Calculated properties

Ni12Zn3GaN3 in R-3m, (02-21) surface by BEEF-vdW, on RPBE's structures → E_ads(N) from BEEF-vdW -0.66 eV, E_ads(O) from BEEF-vdW 0.07 eV, nitrogen adsorption energy minus oxygen adsorption energy with the BEEF-vdW functional -0.72 eV
Sc₂CoNi₂Si in Cmcm, no. 63, (1 1 2) surface plane by BEEF-vdW, on RPBE's structures → E_ads(N) from BEEF-vdW -1.23 eV